Calculated properties

[r²SCAN+rVV10] InMe3 adsorbed on dried amorphous SiO2, with strained, exposed Si and 1.4 free OH per nm², coverage 0.69 per nm², intact (remark: one small patch, and a learned potential made the glass; the surface is metastable, as it has a lower form; at best metastable, as a reacted form is lower in r2SCAN+rVV10): E_def,surf = 0.03 eV, deformation energy of the adsorbate = 0.06 eV, interaction energy of the deformed adsorbate and surface = -0.93 eV, change in nonlocal dispersion energy on adsorption = -0.34 eV
[r²SCAN-D4//ωB97X-D3(BJ)] gas-phase ion-pair formation e⁻ + HfCl4(thf) → HfCl3(thf)⁺ + Cl⁻ + e⁻, thf: tetrahydrofuran (remark: not checked against measurements): thermodynamic threshold energy at 0 K = 6.91 eV